* CoRuCu₂Al₈ (I4/mmm): TPSS (remark: doubtful: it includes the strain energy of another functional's geometry) mixing enthalpy with respect to P4/mmm RuCuAl₄ and P4/mmm CoCuAl₄ 7.754 meV atom⁻¹